YHfP2 (R-3m) by GGA-PBEsol -> Debye temperature Θ_D from the average sound velocity 404.4 K
Ca2MgTe3 (P-3m1) by GGA-PBEsol -> Debye temperature Θ_D from the average sound velocity 253.9 K
BSi2P (I-42d) by GGA-PBEsol -> Debye temperature Θ_D from the average sound velocity 795.8 K
Ta2WVC4 (Pmm2) by GGA-PBEsol -> Debye temperature Θ_D from the average sound velocity 548.8 K
MgBe2ZnSe4 (P-42m) by GGA-PBEsol -> Debye temperature Θ_D from the average sound velocity 325.0 K
PdBaAs (P-6m2), constrained to the LiBaAs lattice by GGA-PBEsol -> Debye temperature Θ_D from the average sound velocity 210.9 K
LaYAuZn (F-43m) by GGA-PBEsol -> Debye temperature Θ_D from the average sound velocity 193.8 K
Na2La2SSe3 (P3m1) by GGA-PBEsol -> Debye temperature Θ_D from the average sound velocity 205.8 K